compound  symmetry  system  method  remark  result
Pd9NiSn2  P4/mmm  Pb substituting for Sn, 1 in 4  DFT-r2SCAN  doubtful: the cells may be in different spin or electronic states, so their differences needn't come from the stated change  net spin moment of the cell 4.293 μB
rhombohedral ZnMn3O7  R-3  Cd replacing Zn, 1 in 4  vdW-DF-cx  not the ground state  net spin moment of the cell 36 μB; largest spin moment on one atom 2.705 μB